Within r2SCAN+rVV10, the etch step (*Si)2(*SiH)SiH + H2O(g) + NH3(g) → (*Si)2(*SiH)Si(OH) + H2(g) + NH3(g) (H2O replacing H, with NH3 as the proton's relay) on Si(100)-(2×1), with one H on each dimer atom (1.18 nm² cell) is found to have a zero-point correction to the co-adsorption energy of both molecules before reaction of 0.15 eV and a zero-point correction to the reaction energy (from the separated reactants to the separated products) of -0.14 eV.